| formula | space group | theory | result |
|---|---|---|---|
| orthorhombic Pd₂Sr₃O₅ | Immm, orthorhombic | r2SCAN meta-GGA | ρ 6.29 g/cc; E_compound − E_competing phases 29 meV/atom; atomisation energy per atom 4.88 eV per atom |
| cubic antiperovskite AlLa₃N | - | r2SCAN meta-GGA | ρ 5.73 g/cc; E_compound − E_competing phases -65 meV/atom; atomisation energy per atom 4.92 eV per atom; total DOS at the Fermi energy 0.46 per eV per atom |
| Ag32Zr8OSe31 | Cm | HSEsol | total magnetic moment per atom 0.00 Bohr magnetons per atom |
| rhombohedral Zr₇GeV₁₆O₅₆ | R-3, rhombohedral | PBE0 | theoretical E_gap with SO coupling 4.85 eV; ρ 2.94 g/cc; E_compound − E_competing phases 2 meV/atom |